First-principles data

Ti$_{3}$Mo$_{2}$Al(101) slab (P4/mmm, No. 123), 12.1 Å thick film / r2SCAN meta-GGA / average DOS within approximately ±0.2 eV of the Fermi level: 1.009 states/eV per atom
Ba$_{4}$Ag$_{2}$N, slab cut parallel to the (010) plane, thickness ≈ 12 Å, indices referred to the ordered cell / HISS / average DOS within approximately ±0.2 eV of the Fermi level: 0.735 states/eV per atom
La$_{4}$Sn$_{2}$O(100) slab (I4/mmm, No. 139), 9.6 Å thick film / r2SCAN meta-GGA / average DOS within approximately ±0.2 eV of the Fermi level: 1.125 states/eV per atom
Ti5WRu4 (P4/mmm), (110) surface, 8.6 Å film / r2SCAN+SOC / average DOS within approximately ±0.2 eV of the Fermi level: 0.819 states/eV per atom
LaPdIn$_{2}$ (Cmcm, No. 63) / mBEEF / average DOS within approximately ±0.2 eV of the Fermi level: 0.687 states/eV per atom
Ru$_{2}$Rh$_{2}$NiAl$_{5}$, slab cut parallel to the (110) plane, about 8 Å thick, with platinum in place of the outermost ruthenium / DFT (PBEsol) (remark: doubtful) / average DOS within approximately ±0.2 eV of the Fermi level: 0.370 states/eV per atom
La$_{4}$YSe$_{5}$(110) slab (I4/mmm, No. 139), 6.0 Å thick film / DFT-LDA / average DOS within approximately ±0.2 eV of the Fermi level: 0.411 states/eV per atom
ZrTi$_{2}$SnSe$_{8}$ (C2/m, No. 12), 2D sheet, 2 monolayers / r2SCAN+D3(BJ) (remark: doubtful: the cells may differ in a second way, such as a distortion that only some of them made, so their differences needn't come from the stated change) / average DOS within approximately ±0.2 eV of the Fermi level: 0.103 states/eV per atom
Cr$_{2}$ZrS$_{4}$(001) slab (C2/m, No. 12), 5.4 Å thick film / BEEF-vdW / average DOS within approximately ±0.2 eV of the Fermi level: 0.416 states/eV per atom / spin polarization ratio near the Fermi energy: 10.74 % / largest local magnetic moment (spin contribution): 1.788 μ_B
LaMn$_{3}$Ge$_{2}$(10$\bar{1}$0) slab (P6$_{3}$/mmc, No. 194), 10.5 Å thick film / DFT (PBEsol) (remark: doubtful) / average DOS within approximately ±0.2 eV of the Fermi level: 0.853 states/eV per atom / spin polarization ratio near the Fermi energy: 10.62 % / largest local magnetic moment (spin contribution): 3.621 μ_B
Sc$_{2}$Te, slab cut parallel to the (100) plane, film thickness ~8 Å / DFT-LDA / average DOS within approximately ±0.2 eV of the Fermi level: 1.427 states/eV per atom
Ca$_{5}$Pd$_{4}$Ag(110) slab (P4/mmm, No. 123), 7.4 Å thick film / HSE06 hybrid DFT / average DOS within approximately ±0.2 eV of the Fermi level: 0.333 states/eV per atom
TiCoAl$_{2}$(11$\bar{2}$0) slab (R$\bar{3}$m, No. 166), 6.9 Å thick film / r2SCAN meta-GGA / average DOS within approximately ±0.2 eV of the Fermi level: 0.689 states/eV per atom / spin polarization ratio near the Fermi energy: -11.69 % / largest local magnetic moment (spin contribution): 1.704 μ_B
Sc$_{2}$Pt$_{4}$AlSi (Amm2, No. 38) / r2SCAN+SOC / average DOS within approximately ±0.2 eV of the Fermi level: 0.289 states/eV per atom
Hf$_{2}$NbWC$_{4}$(010) slab (C2/m, No. 12), 4.7 Å thick film / r2SCAN meta-GGA / average DOS within approximately ±0.2 eV of the Fermi level: 0.424 states/eV per atom
La$_{3}$Zn$_{2}$Ga (Cmmm, No. 65) / r2SCAN+D3(BJ) / average DOS within approximately ±0.2 eV of the Fermi level: 1.034 states/eV per atom
Ti2Fe3Pt4 (C2/m), (001) surface, 15.3 Å film / HISS / average DOS within approximately ±0.2 eV of the Fermi level: 0.308 states/eV per atom / spin polarization ratio near the Fermi energy: 5.26 % / largest local magnetic moment (spin contribution): 3.574 μ_B
AgInSe2 (R-3m), (11-20) surface, 5.9 Å film / r2SCAN meta-GGA / average DOS within approximately ±0.2 eV of the Fermi level: 0.258 states/eV per atom
HfZrNb$_{2}$Si$_{2}$(100) slab (I4mm, No. 107), 5.7 Å thick film / DFT (PBEsol) / average DOS within approximately ±0.2 eV of the Fermi level: 1.050 states/eV per atom
MnPdS$_{2}$(10$\bar{1}$0) slab (R$\bar{3}$m, No. 166), 4.5 Å thick film / HSE06 hybrid DFT / average DOS within approximately ±0.2 eV of the Fermi level: 0.252 states/eV per atom / spin polarization ratio near the Fermi energy: -27.47 % / largest local magnetic moment (spin contribution): 3.943 μ_B
BaNiGa$_{2}$(001) slab (Cmcm, No. 63), 7.1 Å thick film / r2SCAN meta-GGA / average DOS within approximately ±0.2 eV of the Fermi level: 0.565 states/eV per atom
TaRh, slab cut parallel to the (001) plane, thickness ≈ 11 Å, indexed as {0001} in the underlying hexagonal cell, Ir substituted for the outermost Rh / r2SCAN meta-GGA / average DOS within approximately ±0.2 eV of the Fermi level: 0.633 states/eV per atom
Hf4PdCu (P4/mmm) / HSEsol / average DOS within approximately ±0.2 eV of the Fermi level: 0.517 states/eV per atom
ScInO (R$\bar{3}$m, No. 166) / r2SCAN+D3(BJ) / average DOS within approximately ±0.2 eV of the Fermi level: 0.326 states/eV per atom